When Ti2CuAl(110) (space group Pmmm) (film thickness 6.9 Å) is calculated with r2SCAN, the average nearest-neighbor distance is 2.658 angstrom, the film thickness measured between the outermost atomic centers is 4.939 angstrom and the minimum atomic pair distance r_min is 2.644 angstrom.
We ran PBEsol on a neutral Ni vacancy in PtNi2 (space group Immm) (27-atom cell) and found that its mean radial shift ⟨Δr⟩ of the defect's first neighbours (negative if inward) is -0.018 angstrom and its greatest distance moved by any host atom is 0.071 angstrom.
When a substitutional chlorine impurity at the oxygen site (next to 1 Zr) in PZT 50/50 (space group P4mm) (substituted fraction x = 1/18) is calculated with SevenNet-0 (machine-learned potential), the substitution energy E_sub is 1.97 eV.
We ran PBEsol on a substitutional phosphorus impurity at the oxygen site (next to 2 Si) in GeSiN2O (space group Cm) (substituted fraction x = 1/6) and found that its theoretical largest spacing between adjacent energy levels near the Fermi level is 1.834 eV and its theoretical HOMO-LUMO gap is 0.875 eV.
When neutral hydrogen at an interstitial site in TiNbCo4 (space group F-43m) (24-atom simulation cell) is calculated with r2SCAN (remark: doubtful), the total spin moment m_s of the cell is 21.69 Bohr magnetons.
When PtNiCuAl3 (space group P4mm) is calculated with SevenNet-l3i5 (machine-learned potential) (remark: without LO-TO splitting), the highest-frequency Γ mode without LO–TO splitting is 362 cm-1.
We ran MACE-MPA-0 (machine-learned potential) on orthorhombic platinum silicide(100) (space group Pnma) (film thickness 8.5 Å) and found that its surface energy σ is 1.48 J/m^2.
When ordered PbS0.75Se0.25(11-20) (space group R-3m) (film thickness 4.2 Å) is calculated with HSE03, the EA is 3.00 eV.
When the (11-20) surface of In2AsP (space group P3m1) (8.4 Å film) is calculated with BLYP (remark: doubtful: it includes the strain energy of another functional's geometry), the surface energy σ is 0.31 J/m^2.
We ran PBEsol on CsBa2 (space group P63/mmc) and found that its V/N is 63.1 Å^3/atom.
We ran PBEsol on a substitutional selenium impurity at the antimony site (site 2 of 5) in InGa6As2Sb5 (space group R3m) (Se doping level: 20%) and found that its average DOS within approximately ±0.4 eV of the Fermi level is 0.134 states/eV per atom.
We ran SCAN on HfTaTi2Ge4Si4 (space group C222) and found that its average DOS within approximately ±0.4 eV of the Fermi level is 0.265 states/eV per atom.